Calculated properties

NH4NaS (space group R-3m, no. 166) by r²SCAN+rVV10 → electron effective mass in the ab plane 0.36 mₑ, electron mass parallel to the c-axis 0.39 mₑ
La5Ir2AuIn2 (space group P4/mbm, no. 127) by DFT (r2SCAN) → interband imaginary permittivity ε″ at 3 eV 14, interband imaginary permittivity ε″ at 5 eV 7.5
ScNbZn17 (space group R3m, no. 160) by DFT (r2SCAN) → Sc 3d PDOS at E_F (states/eV/Sc atom) 0.91, Nb 4d PDOS at E_F (states/eV/Nb atom) 1.49, Zn 3d PDOS at E_F (states/eV/Zn atom) 0.006
BaSrGeS4 (space group P21/m) by r²SCAN+rVV10 → m_e* along b 0.62 mₑ, conduction-band effective mass at 4° from the c axis 1.5 mₑ, effective mass of conduction electrons along a direction inclined 4° to the reciprocal lattice vector a* 3.0 mₑ
CeCo4B (space group P6/mmm, no. 191) by DFT (r2SCAN) → formation energy -0.19 eV/atom
ZrFeCoSi2 (space group I-4m2, no. 119) by DFT (r2SCAN) → unscreened Drude plasma energy 4.06 eV, minimum principal-axis bare plasma energy ħω_p,min 3.54 eV, lowest volume plasmon energy E_p 19.53 eV, solar absorptance of an opaque sample 48 %, visible transmittance T_vis at a film thickness of 10 nm 34 %, energy width ΔE of the hyperbolic window 0.00 eV
Mg2Rh9Ir (space group P4/mmm, no. 123) by DFT (r2SCAN) → cell volume per atom 14.1 Å³ per atom
NdZn2 (space group Imma) by DFT (r2SCAN) → R at λ = 450 nm 47 %, R at λ = 550 nm 53 %, R at λ = 633 nm 57 %, R at λ = 650 nm 57 %
beta-Ni2As2O7 by r²SCAN+U → splitting between the top valence band and the next same-spin band 0.00 eV
Li2MgHg3 (space group P4/mmm) by DFT (r2SCAN) → shortest Li–Hg bond length 2.84 Å, shortest Mg–Hg bond length 2.98 Å
Hf7ZrO16 (space group P-1, no. 2) by DFT (r2SCAN) → stiffness coefficient c11 367 GPa, stiffness coefficient c12 171 GPa, stiffness coefficient c13 139 GPa, stiffness coefficient c22 388 GPa, stiffness coefficient c23 157 GPa, stiffness coefficient c33 246 GPa
HfRh5As (space group P4/mmm, no. 123) by DFT (r2SCAN) → calculated SOC-corrected band gap 0.00 eV